HSE06 run on MgCdSSe (space group P3m1), -1% equibiaxial strain in (0001) finished: calculated smallest direct gap = 2.364 eV
PBEsol run on Cs4TlBr5 (space group I4), +1% biaxial strain in (001), no Poisson relaxation finished: calculated smallest direct gap = 3.872 eV